Calculated properties

At the PBE+D3(BJ) level, neutral S on the Se site (S_Se) (site 2 of 3) in Nb2W2S5Se3 [P3m1] (48 atoms per supercell, pure elements as reference) shows an E_f of -0.59 eV.
At the SevenNet-l3i5 (machine-learned potential) level, a neutral Hf vacancy defect (Vac_Hf) (site 2 of 2) in Hf3ZrO8 [Pmm2] (24 atoms per supercell, pure elements as reference) shows an E_f of 16.37 eV.
According to LDA, a neutral N vacancy (site 2 of 4) in TiMoN2 [P3m1] (32-atom cell, from the pure elements) (remark: doubtful: it includes the strain energy of another functional's geometry) has an E_f of 2.78 eV.
According to SevenNet-0 (machine-learned potential), a neutral Ga-on-Mg antisite in Mg2GaAl3O8 [R-3m] (28-atom cell, from the pure elements) has an E_f of 3.56 eV.
At the PBE level, neutral N on the C site (N_C) in NbMoCN [P3m1] (36 atoms per supercell, pure elements as reference) shows an E_f of -0.65 eV.
At the MACE-MPA-0 (machine-learned potential) level, a neutral In vacancy defect (Vac_In) in InGaS3 [R3c] (30 atoms per supercell, pure elements as reference) shows an E_f of 3.72 eV.
At the PBEsol level, a neutral Si vacancy (site 3 of 3) in Ge2Si3 [P-1] (30-atom cell, Ge-rich) (remark: doubtful) shows an E_f of 2.97 eV.
At the r²SCAN level, a neutral Ta-on-V antisite in Ta2VB6 [R-3m] (36-atom cell, from the pure elements) shows an E_f of 0.16 eV.